Relaxed structures from a DFT study of interstitial Ni at the Si core of the Frank partial of vacancy type in SiC (P63mc)

They can include metastable forms and reference structures, such as a clean host or a free molecule. Learned potentials proposed many of the starting structures, and made any amorphous part.

The defect in the dipole's cell (C360NiSi360, charge -1, net moment 1 μB), relaxed in r2SCAN:
721
Lattice="15.9459 -19.0004 0.0069 16.0182 19.0004 0.1043 0 0 12.3107" pbc="T T T"
Si 21.263 -10.884 0.048
C 15.931 -9.076 0.034
Si 14.173 -8.368 0.028
Si 19.468 -8.437 0.048
C 14.188 -6.49 0.048
C 21.25 -8.995 0.055
Si 24.794 -8.038 0.072
C 19.472 -6.552 0.063
C 24.796 -6.168 0.071
Si 15.974 -5.932 0.06
Si 21.226 -5.87 0.065
C 16.018 -4.062 0.086
C 21.232 -4.013 0.075
C 10.702 -3.709 0.064
Si 17.781 -3.439 0.084
Si 12.541 -3.337 0.091
C 17.849 -1.567 0.101
Si 16.114 -0.935 0.123
C 16.1 0.93 0.138
C 21.187 0.911 0.099
Si 19.48 1.55 0.109
C 8.982 2.864 0.118
C 14.282 3.41 0.141
C 19.473 3.423 0.109
Si 10.727 3.746 0.145
Si 21.239 3.982 0.097
Si 16.022 4.056 0.123
C 10.684 5.605 0.111
Si 7.115 5.747 0.068
C 21.269 5.846 0.095
C 16.004 5.93 0.106
Si 12.454 6.376 0.11
Si 17.767 6.568 0.098
C 7.125 7.654 0.068
C 12.465 8.254 0.095
C 17.765 8.461 0.087
Si 10.657 8.684 0.088
Si 15.989 9.076 0.089
C 10.66 10.565 0.074
C 12.681 -1.511 0.164
Si 10.972 -0.87 0.221
Si 14.371 1.55 0.174
C 11.033 0.919 0.277
Si 9.215 1.023 0.391
Ni 26.065 -0.979 0.647
Si 6.353 0.228 1.23
C 7.994 -3.321 1.413
Si 4.457 -2.308 1.434
C 4.495 -0.359 1.362
C 16.789 -16.754 1.497
C 18.619 -14.201 1.532
C 13.234 -14.041 1.529
Si 15.03 -13.492 1.533
C 9.726 -11.106 1.535
Si 13.283 -10.826 1.549
C 7.942 -8.391 1.514
Si 11.51 -8.15 1.548
C 6.162 -5.678 1.487
Si 7.966 -5.228 1.471
C 2.63 -2.905 1.467
Si 0.801 0.321 1.461
C 6.348 2.284 1.486
Si 2.666 2.877 1.486
Si 20.406 -13.518 1.554
C 15.041 -11.572 1.553
C 20.4 -11.589 1.578
Si 18.605 -10.998 1.567
C 18.594 -9.099 1.582
C 13.262 -8.932 1.561
C 23.922 -8.747 1.607
Si 16.825 -8.459 1.578
Si 22.12 -8.297 1.596
C 16.836 -6.571 1.597
C 22.123 -6.423 1.604
C 11.514 -6.267 1.56
Si 18.601 -5.939 1.603
Si 13.333 -5.833 1.589
Si 23.876 -5.677 1.606
C 18.631 -4.069 1.62
C 13.389 -3.984 1.626
C 23.862 -3.832 1.607
Si 15.172 -3.419 1.63
Si 20.381 -3.411 1.618
Si 9.812 -3.013 1.606
Si 25.529 -2.919 1.62
C 29.121 -2.938 1.613
C 20.452 -1.552 1.63
Si 23.921 -0.966 1.567
Si 18.699 -0.937 1.644
C 30.916 -0.309 1.597
C 23.797 0.84 1.63
Si 22.031 1.47 1.64
C 27.355 2.519 1.632
Si 29.185 3.017 1.622
Si 8.034 3.308 1.632
C 22.076 3.329 1.636
Si 23.869 3.772 1.63
Si 18.629 4.054 1.649
C 8.027 5.219 1.619
C 23.923 5.63 1.629
C 18.634 5.931 1.639
Si 25.747 5.99 1.633
Si 9.774 6.099 1.643
Si 15.122 6.536 1.644
Si 20.411 6.503 1.632
C 9.794 7.983 1.629
Si 7.979 8.376 1.609
C 15.12 8.422 1.631
C 20.414 8.388 1.624
Si 23.99 8.717 1.626
Si 13.326 8.942 1.631
Si 18.653 9.073 1.624
C 13.317 10.842 1.618
C 18.639 10.973 1.613
Si 11.508 11.302 1.613
Si 22.2 11.41 1.611
Si 16.857 11.63 1.614
C 11.494 13.218 1.607
C 16.841 13.552 1.602
Si 13.22 14.087 1.608
Si 18.638 14.17 1.592
Si 14.983 16.753 1.594
C 15.262 -1.555 1.665
Si 13.538 -0.915 1.7
Si 27.321 0.516 1.66
C 13.553 0.927 1.728
C 18.647 0.927 1.656
Si 16.925 1.561 1.675
C 11.67 3.322 1.695
C 16.879 3.439 1.663
Si 13.402 3.99 1.679
C 13.366 5.842 1.652
C 9.943 -1.18 1.79
Si 11.817 1.507 1.79
C 8.758 -0.071 2.042
C 7.279 -0.564 2.614
Si 7.178 -2.514 2.907
Si 3.57 0.304 2.937
Si 15.879 -16.098 3.043
C 8.828 -5.953 3.028
Si 5.311 -4.951 3.019
C 5.345 -3.006 2.981
C 1.73 -0.327 2.986
C 3.589 2.236 3.015
Si 5.404 2.907 3.035
C 14.053 -16.692 3.05
C 15.917 -14.173 3.067
Si 17.713 -13.557 3.075
Si 12.379 -13.302 3.07
C 17.717 -11.638 3.1
C 12.382 -11.386 3.085
Si 15.94 -10.971 3.096
Si 21.263 -10.883 3.124
Si 10.633 -10.574 3.075
C 15.932 -9.076 3.111
C 21.25 -8.994 3.128
C 10.597 -8.68 3.08
Si 14.173 -8.368 3.105
Si 19.469 -8.436 3.125
Si 24.795 -8.034 3.145
Si 8.843 -7.854 3.052
C 19.474 -6.551 3.139
C 14.189 -6.49 3.125
C 24.798 -6.161 3.144
Si 15.974 -5.931 3.138
Si 21.229 -5.868 3.145
Si 10.655 -5.574 3.098
C 10.702 -3.709 3.141
C 5.383 4.871 3.085
Si 7.116 5.747 3.146
C 7.125 7.655 3.145
Si 19.537 11.582 3.149
C 14.149 13.491 3.147
C 19.527 13.503 3.134
Si 15.93 14.185 3.141
C 15.911 16.113 3.131
Si 17.732 16.749 3.111
Si 26.518 -5.256 3.152
C 16.019 -4.062 3.165
C 21.24 -4.01 3.154
Si 17.782 -3.439 3.164
Si 12.541 -3.337 3.169
Si 22.978 -3.328 3.165
C 26.49 -3.317 3.157
Si 28.175 -2.315 3.153
C 17.851 -1.567 3.186
C 12.68 -1.511 3.243
C 23.098 -1.474 3.181
Si 16.115 -0.935 3.205
Si 21.308 -0.925 3.18
C 28.163 -0.266 3.197
Si 30.003 0.355 3.158
C 16.101 0.93 3.223
C 21.197 0.907 3.186
Si 19.487 1.546 3.196
C 8.983 2.864 3.195
C 24.689 3.127 3.196
Si 26.531 3.315 3.176
C 14.282 3.41 3.221
C 19.476 3.42 3.187
Si 10.727 3.746 3.223
Si 21.241 3.98 3.179
Si 16.023 4.056 3.203
C 26.6 5.244 3.171
C 10.684 5.606 3.189
C 21.27 5.845 3.17
C 16.004 5.93 3.185
Si 23.071 6.321 3.169
Si 12.454 6.376 3.188
Si 17.767 6.568 3.178
C 23.073 8.2 3.165
C 12.464 8.255 3.173
C 17.765 8.461 3.165
Si 10.657 8.684 3.166
Si 21.319 8.95 3.162
Si 15.989 9.076 3.167
C 10.66 10.566 3.152
C 21.301 10.843 3.152
C 15.972 10.979 3.155
Si 14.173 11.552 3.155
Si 10.972 -0.87 3.299
Si 14.372 1.55 3.256
C 11.033 0.919 3.356
Si 24.291 1.35 3.391
Si 9.215 1.023 3.469
Si 6.353 0.228 4.308
C 4.495 -0.359 4.44
Si 7.966 -5.228 4.549
C 7.994 -3.321 4.49
C 2.631 -2.905 4.545
Si 4.457 -2.308 4.511
Si 0.806 0.321 4.544
C 16.791 -16.754 4.575
C 18.62 -14.2 4.61
C 13.236 -14.037 4.606
Si 15.032 -13.49 4.61
Si 20.406 -13.518 4.632
C 15.042 -11.571 4.63
C 9.731 -11.097 4.613
Si 18.606 -10.997 4.644
Si 13.284 -10.824 4.626
C 13.262 -8.931 4.638
C 7.942 -8.389 4.591
Si 11.509 -8.15 4.624
C 11.513 -6.267 4.638
C 6.162 -5.677 4.565
C 6.348 2.285 4.563
Si 2.667 2.877 4.564
C 20.401 -11.588 4.655
C 18.595 -9.098 4.659
C 23.923 -8.746 4.683
Si 16.825 -8.458 4.655
Si 22.115 -8.306 4.674
C 16.837 -6.57 4.674
C 22.113 -6.441 4.683
Si 18.603 -5.939 4.681
Si 13.333 -5.833 4.666
Si 23.863 -5.716 4.69
C 18.635 -4.068 4.698
C 13.389 -3.984 4.704
C 23.841 -3.905 4.694
Si 15.173 -3.419 4.708
Si 20.385 -3.409 4.699
Si 9.812 -3.013 4.684
Si 25.483 -2.969 4.694
C 29.12 -2.936 4.688
C 15.262 -1.555 4.744
C 20.461 -1.553 4.717
Si 24.208 -1.1 4.688
Si 18.71 -0.937 4.726
C 30.934 -0.308 4.682
C 25.292 0.44 4.688
Si 27.209 0.528 4.694
C 18.664 0.926 4.74
Si 22.166 1.513 4.684
C 27.375 2.519 4.701
Si 29.192 3.024 4.697
Si 8.033 3.308 4.709
C 16.884 3.438 4.742
C 22.083 3.372 4.719
Si 23.873 3.817 4.732
Si 18.635 4.051 4.73
C 8.027 5.219 4.696
C 23.929 5.662 4.718
C 13.366 5.841 4.73
C 18.636 5.929 4.717
Si 25.754 6.002 4.714
Si 9.774 6.098 4.721
Si 15.121 6.536 4.723
Si 20.414 6.499 4.713
C 9.795 7.982 4.706
Si 7.98 8.376 4.686
C 15.119 8.422 4.708
C 20.415 8.386 4.702
Si 23.991 8.718 4.705
Si 13.326 8.942 4.709
Si 18.654 9.072 4.702
C 13.316 10.842 4.695
C 18.64 10.972 4.691
Si 11.508 11.304 4.689
Si 22.2 11.411 4.689
Si 16.857 11.63 4.691
C 11.495 13.221 4.683
C 16.842 13.552 4.68
Si 13.22 14.092 4.685
Si 18.638 14.171 4.67
Si 14.983 16.755 4.673
Si 13.538 -0.916 4.779
C 13.553 0.926 4.807
Si 16.938 1.56 4.757
C 11.67 3.322 4.772
Si 13.402 3.99 4.757
C 9.942 -1.18 4.868
Si 11.817 1.507 4.869
C 8.757 -0.071 5.119
C 7.279 -0.564 5.691
Si 7.178 -2.514 5.985
Si 3.571 0.303 6.016
C 14.051 -16.693 6.126
Si 15.878 -16.1 6.12
C 15.917 -14.173 6.144
Si 12.385 -13.296 6.148
Si 8.844 -7.852 6.129
C 8.828 -5.952 6.105
Si 5.311 -4.951 6.097
C 5.345 -3.006 6.059
C 1.733 -0.327 6.067
C 3.589 2.236 6.093
Si 5.403 2.907 6.112
Si 17.713 -13.557 6.152
C 17.717 -11.638 6.177
C 12.386 -11.381 6.163
Si 15.941 -10.97 6.173
Si 21.262 -10.885 6.202
Si 10.636 -10.571 6.154
C 15.932 -9.075 6.189
C 21.249 -8.999 6.208
C 10.598 -8.677 6.159
Si 14.174 -8.367 6.183
Si 19.469 -8.436 6.203
Si 24.797 -8.041 6.226
C 14.189 -6.489 6.203
C 19.475 -6.549 6.218
C 24.8 -6.174 6.227
Si 15.975 -5.931 6.216
Si 21.231 -5.866 6.223
Si 10.655 -5.574 6.176
Si 26.518 -5.257 6.229
C 16.02 -4.062 6.242
C 21.245 -4.004 6.233
C 10.702 -3.709 6.219
Si 17.784 -3.439 6.241
Si 12.54 -3.337 6.247
Si 22.985 -3.317 6.229
C 26.49 -3.329 6.229
Si 28.165 -2.327 6.226
C 23.148 -1.429 6.23
Si 21.348 -0.906 6.242
C 28.094 -0.272 6.227
Si 29.978 0.351 6.216
C 24.721 3.1 6.243
Si 26.55 3.325 6.242
C 5.383 4.871 6.163
C 26.61 5.255 6.249
Si 7.116 5.747 6.223
C 7.125 7.654 6.222
C 23.073 8.207 6.245
C 17.764 8.461 6.243
Si 10.658 8.683 6.243
Si 21.318 8.952 6.24
Si 15.989 9.076 6.244
C 10.662 10.564 6.229
C 21.301 10.844 6.229
C 15.972 10.979 6.232
Si 14.173 11.553 6.232
Si 19.537 11.583 6.227
C 14.148 13.492 6.224
C 19.527 13.504 6.211
Si 15.93 14.186 6.219
C 15.91 16.113 6.209
Si 17.732 16.748 6.189
C 17.854 -1.568 6.263
C 12.678 -1.512 6.32
Si 16.118 -0.936 6.282
C 16.108 0.928 6.301
C 21.271 0.916 6.251
Si 24.485 1.251 6.301
Si 14.377 1.549 6.334
Si 19.538 1.542 6.267
C 8.982 2.864 6.273
C 14.284 3.41 6.298
C 19.485 3.417 6.266
Si 10.726 3.746 6.301
Si 21.25 3.974 6.263
Si 16.024 4.055 6.28
C 10.684 5.605 6.266
C 21.273 5.845 6.254
C 16.004 5.929 6.262
Si 23.071 6.33 6.252
Si 12.454 6.375 6.266
Si 17.767 6.567 6.255
C 12.465 8.253 6.25
Si 10.97 -0.87 6.376
C 11.032 0.918 6.433
Si 9.214 1.023 6.547
Si 6.354 0.228 7.386
C 4.497 -0.359 7.518
C 6.162 -5.677 7.643
Si 7.966 -5.227 7.627
C 7.994 -3.321 7.568
C 2.632 -2.905 7.622
Si 4.458 -2.308 7.589
Si 0.797 0.321 7.617
C 6.348 2.285 7.641
Si 2.666 2.876 7.642
C 16.788 -16.755 7.653
C 18.619 -14.201 7.687
C 13.24 -14.035 7.684
Si 15.034 -13.488 7.688
Si 20.405 -13.519 7.71
C 15.044 -11.57 7.708
C 20.4 -11.59 7.733
C 9.731 -11.096 7.691
Si 18.606 -10.998 7.722
Si 13.286 -10.822 7.704
C 18.594 -9.098 7.737
C 13.263 -8.93 7.717
Si 16.825 -8.458 7.733
C 7.943 -8.386 7.669
Si 11.51 -8.149 7.703
C 11.513 -6.266 7.716
Si 13.332 -5.834 7.744
Si 18.639 14.17 7.748
Si 14.977 16.753 7.748
C 23.922 -8.75 7.762
Si 22.115 -8.307 7.752
C 16.837 -6.569 7.752
C 22.113 -6.441 7.76
Si 18.604 -5.937 7.758
Si 23.862 -5.711 7.763
C 18.637 -4.066 7.775
C 13.388 -3.985 7.781
C 23.839 -3.895 7.767
Si 15.172 -3.419 7.785
Si 20.389 -3.402 7.772
Si 9.812 -3.013 7.761
Si 25.485 -2.962 7.767
C 29.114 -2.936 7.765
C 15.258 -1.556 7.818
C 20.479 -1.544 7.782
Si 24.224 -1.076 7.768
Si 18.723 -0.937 7.796
C 30.908 -0.309 7.751
C 25.356 0.439 7.774
Si 27.225 0.525 7.768
C 18.688 0.926 7.81
Si 22.256 1.472 7.798
Si 16.953 1.56 7.829
C 27.383 2.527 7.778
Si 29.195 3.027 7.774
Si 8.033 3.308 7.787
C 11.67 3.322 7.85
C 22.106 3.342 7.793
C 16.886 3.438 7.818
Si 23.889 3.791 7.783
Si 13.402 3.99 7.834
Si 18.637 4.048 7.804
C 8.026 5.218 7.774
C 23.936 5.647 7.784
C 13.366 5.841 7.807
C 18.635 5.928 7.793
Si 25.757 6.002 7.788
Si 9.774 6.098 7.798
Si 15.121 6.535 7.799
Si 20.412 6.503 7.787
C 9.795 7.981 7.784
Si 7.98 8.374 7.764
C 15.119 8.422 7.786
C 20.413 8.389 7.779
Si 23.992 8.723 7.782
Si 13.326 8.942 7.786
Si 18.653 9.073 7.779
C 13.317 10.841 7.772
C 18.639 10.973 7.768
Si 11.508 11.302 7.767
Si 22.2 11.412 7.767
Si 16.857 11.63 7.769
C 11.494 13.218 7.761
C 16.842 13.552 7.757
Si 13.217 14.09 7.761
C 9.942 -1.18 7.946
Si 13.536 -0.916 7.854
C 13.552 0.926 7.882
Si 11.816 1.507 7.945
C 8.757 -0.071 8.197
C 7.279 -0.564 8.769
C 5.345 -3.006 9.137
Si 7.178 -2.514 9.063
C 1.73 -0.327 9.139
Si 3.57 0.303 9.091
C 14.05 -16.694 9.205
Si 15.877 -16.1 9.199
C 15.917 -14.174 9.223
Si 17.713 -13.557 9.231
Si 12.385 -13.297 9.226
C 12.386 -11.382 9.24
Si 10.636 -10.571 9.232
C 10.598 -8.678 9.237
Si 8.844 -7.852 9.208
C 8.828 -5.952 9.184
Si 5.311 -4.951 9.175
Si 24.471 1.25 9.236
C 3.589 2.236 9.171
Si 5.403 2.907 9.19
C 5.383 4.871 9.241
C 17.717 -11.638 9.256
Si 15.941 -10.971 9.252
Si 21.262 -10.886 9.28
C 15.932 -9.075 9.267
C 21.248 -8.999 9.286
Si 14.173 -8.368 9.262
Si 19.469 -8.436 9.281
Si 24.797 -8.042 9.302
C 19.474 -6.55 9.296
C 14.189 -6.49 9.281
C 24.799 -6.175 9.301
Si 15.974 -5.932 9.293
Si 21.229 -5.867 9.299
Si 10.655 -5.574 9.254
Si 26.517 -5.261 9.305
C 16.019 -4.062 9.318
C 21.242 -4.005 9.309
C 10.702 -3.709 9.297
Si 17.782 -3.439 9.315
Si 12.541 -3.337 9.324
Si 22.981 -3.319 9.302
C 26.488 -3.329 9.306
Si 28.163 -2.328 9.305
C 17.847 -1.568 9.327
C 23.14 -1.432 9.3
Si 21.34 -0.906 9.323
C 28.093 -0.273 9.306
Si 29.978 0.351 9.299
C 21.269 0.916 9.347
Si 19.536 1.542 9.349
C 24.719 3.096 9.322
Si 26.548 3.323 9.318
C 19.485 3.418 9.341
Si 21.249 3.975 9.324
C 26.609 5.252 9.326
C 10.684 5.605 9.344
Si 7.115 5.746 9.301
C 21.273 5.845 9.321
C 16.004 5.929 9.339
Si 23.072 6.33 9.316
Si 12.454 6.375 9.343
Si 17.767 6.567 9.33
C 7.125 7.653 9.301
C 23.073 8.206 9.318
C 12.465 8.253 9.328
C 17.765 8.461 9.32
Si 10.658 8.681 9.321
Si 21.318 8.952 9.316
Si 15.989 9.076 9.322
C 10.661 10.561 9.306
C 21.301 10.844 9.307
C 15.973 10.979 9.31
Si 14.174 11.551 9.309
Si 19.537 11.583 9.305
C 14.149 13.49 9.299
C 19.527 13.504 9.289
Si 15.93 14.185 9.295
C 15.91 16.112 9.283
Si 17.732 16.748 9.264
C 12.679 -1.512 9.397
Si 16.114 -0.936 9.352
C 16.105 0.929 9.369
Si 14.375 1.55 9.406
C 8.982 2.864 9.351
C 14.283 3.41 9.374
Si 10.726 3.746 9.378
Si 16.024 4.055 9.355
Si 10.971 -0.87 9.454
C 11.032 0.918 9.51
Si 9.214 1.023 9.624
Si 6.353 0.228 10.463
C 7.994 -3.321 10.646
C 4.494 -0.359 10.595
C 16.789 -16.755 10.731
C 7.942 -8.39 10.747
C 6.162 -5.677 10.721
Si 7.966 -5.228 10.705
C 2.63 -2.905 10.699
Si 4.457 -2.308 10.667
Si 0.803 0.32 10.691
C 6.347 2.284 10.719
Si 2.666 2.876 10.72
C 18.619 -14.201 10.765
C 13.235 -14.04 10.762
Si 15.031 -13.491 10.766
Si 20.406 -13.519 10.788
C 15.041 -11.572 10.786
C 20.4 -11.588 10.812
C 9.731 -11.099 10.768
Si 18.605 -10.998 10.8
Si 13.284 -10.825 10.783
C 18.594 -9.099 10.815
C 13.262 -8.932 10.795
C 23.922 -8.748 10.84
Si 16.825 -8.459 10.811
Si 22.114 -8.307 10.829
Si 11.509 -8.15 10.781
C 16.836 -6.571 10.83
C 22.111 -6.442 10.837
C 11.513 -6.267 10.794
Si 18.601 -5.94 10.836
Si 13.332 -5.834 10.822
Si 23.861 -5.718 10.837
C 23.833 -3.906 10.84
Si 20.378 -3.409 10.846
Si 9.812 -3.013 10.839
Si 25.477 -2.981 10.841
C 29.122 -2.943 10.836
C 20.437 -1.554 10.839
C 30.925 -0.31 10.823
Si 27.211 0.537 10.838
Si 23.872 3.815 10.837
Si 7.98 8.375 10.842
C 13.317 10.84 10.85
C 18.64 10.972 10.846
Si 11.509 11.298 10.843
Si 22.2 11.411 10.844
Si 16.857 11.63 10.846
C 11.496 13.212 10.836
C 16.841 13.552 10.835
Si 13.22 14.084 10.836
Si 18.638 14.17 10.825
Si 14.983 16.753 10.823
C 18.63 -4.07 10.852
C 13.388 -3.984 10.859
Si 15.172 -3.419 10.862
C 15.262 -1.555 10.895
Si 24.178 -1.109 10.851
Si 13.538 -0.916 10.931
Si 18.696 -0.936 10.863
C 25.28 0.424 10.878
C 18.658 0.927 10.879
Si 22.155 1.515 10.914
Si 16.934 1.562 10.901
C 27.371 2.517 10.856
Si 29.191 3.021 10.852
Si 8.033 3.308 10.865
C 11.67 3.322 10.927
C 16.882 3.439 10.894
C 22.081 3.374 10.867
Si 13.402 3.99 10.911
Si 18.633 4.052 10.877
C 8.027 5.218 10.852
C 23.929 5.66 10.851
C 13.366 5.841 10.885
C 18.635 5.93 10.87
Si 25.754 5.999 10.864
Si 9.774 6.098 10.876
Si 15.121 6.535 10.877
Si 20.414 6.499 10.862
C 9.795 7.982 10.862
C 15.12 8.422 10.863
C 20.415 8.386 10.856
Si 23.991 8.717 10.859
Si 13.327 8.941 10.864
Si 18.654 9.072 10.856
C 9.942 -1.18 11.023
C 13.553 0.926 10.958
Si 11.817 1.507 11.022
C 8.757 -0.071 11.275
C 7.279 -0.564 11.847
Si 7.177 -2.514 12.141
C 5.345 -3.006 12.214
C 1.729 -0.327 12.218
Si 3.569 0.303 12.17
Si 24.288 1.352 12.176
C 3.589 2.236 12.248
C 14.045 -16.698 12.283
Si 15.876 -16.101 12.277
C 15.915 -14.175 12.3
Si 17.712 -13.558 12.308
Si 12.379 -13.304 12.305
C 17.716 -11.639 12.333
C 12.382 -11.387 12.318
Si 15.94 -10.972 12.329
Si 10.633 -10.575 12.31
C 10.597 -8.68 12.315
Si 8.843 -7.854 12.285
C 8.828 -5.953 12.261
Si 10.655 -5.574 12.332
Si 5.311 -4.951 12.253
C 23.028 -1.474 12.323
C 28.14 -0.274 12.344
Si 5.403 2.907 12.268
C 5.383 4.871 12.319
Si 17.732 16.748 12.343
Si 26.517 -5.277 12.382
C 26.498 -3.356 12.368
Si 22.963 -3.326 12.366
Si 28.186 -2.356 12.38
Si 21.27 -0.923 12.374
Si 29.994 0.346 12.367
C 24.69 3.126 12.37
Si 26.531 3.309 12.394
C 26.601 5.239 12.405
Si 23.071 6.32 12.399
C 23.073 8.199 12.398
Si 21.319 8.949 12.394
C 21.301 10.843 12.384
C 15.972 10.979 12.388
Si 14.173 11.551 12.387
Si 19.537 11.582 12.382
C 14.148 13.491 12.379
C 19.527 13.503 12.367
Si 15.93 14.185 12.373
C 15.91 16.113 12.362
